bixbyite yttria, complex of an Y vacancy and an O vacancy (V(Y)–V(O)), defect charge -1, Y site with CN = 6, host d(Y–O) = 2.25–2.33 Å by r²SCAN (remark: such values missed their lab check, which had only other elements) -> initial-state chemical shift of the yttrium 3d binding energy for one atom 4.3 Å from the centre of the defect, referenced to the perfect lattice -0.57 eV, initial-state chemical shift of the yttrium 3d binding energy for one atom 4.4 Å from the centre of the defect, referenced to the perfect lattice -0.75 eV